Computed values

At the RPBE level, a single Al adatom at an A-type step on Al(111) with 50% Ti in the edge row, at every other site (remark: the same calculation in r2SCAN+rVV10 missed its lab check on barriers; the slab's magnetism may be an artefact; the added element's arrangement is assumed) shows a hop barrier for an adatom attached at the step's foot, moving along the step of 0.609 eV and an Ehrlich-Schwoebel (ES) barrier, hopping mechanism, as descent saddle minus terrace saddle of 0.136 eV.